Compound  Symmetry  System  Theory  Surface energy [J m-2]
Ta3Co  Pm-3n  (110)-oriented surface  r²SCAN  2.99
Cu2ZnSnTe2Se2  C2  (11-1)-oriented surface  r2SCAN+rVV10  0.51